First-principles data

formula & system & theory & remark & net μ_spin per cell [μ_B] & maximum spin magnetic moment on a single atom [μ_B] \\
\hline
alpha-trisilicon tetranitride & point defect C_{N} (site 2 of 4), 1 in 16 & PBE & doubtful & 0.500 & 0.117 \\